Simulation summary

HSE predicts that Pb₂CaTe₃ (space group No. 71) has a calculated smallest direct gap of 1.910 eV.
r²SCAN gives InAl₂Fe₃Co₆ (space group No. 71) a magnetic moment of 1.3 μB/atom.
mBEEF predicts that the point defect Mo_{V} (site 1 of 2) in ordered Hf₀.₅Ti₂.₅VN₂ (space group No. 6) (16.7% Mo doping) has a density of states within about 0.4 eV of the Fermi level of 0.535 states/eV per atom.
HSE predicts that the neutral point defect Zn_{In} (site 1 of 2) in SnIn₂ZnO₆ (space group No. 146) (simulation box of 40 atoms) has a calculated widest gap near the Fermi level of 2.493 eV, a calculated gap between filled and empty levels of 0.000 eV, a net spin moment of the cell of 1 μB and a largest spin moment on one atom of 0.137 μB.
r²SCAN predicts that the Co₂HfB₂ (1 0 0) surface (space group No. 139) (5.1 Å thick layer) has a mean distance to the nearest neighbour of 2.070 Å, a distance between the film's outermost nuclei of 3.409 Å and a shortest distance between two atoms of 1.788 Å.
vdW-DF-cx gives the CuAgSc₄ (1 1 0) surface (space group No. 123) (9.1 Å thick layer) a work function of 2.7 eV.
optB88-vdW gives the Y₂SiS (1 0 0) surface (space group No. 141) (11.2 Å thick layer) a density of states within about 0.2 eV of the Fermi level of 0.230 states/eV per atom.
AM05 predicts that the neutral point defect V_{Mg} in Pt₅Mg₂Sb (space group No. 55) (simulation box of 32 atoms) has a density of states within about 0.4 eV of the Fermi level of 0.327 states/eV per atom.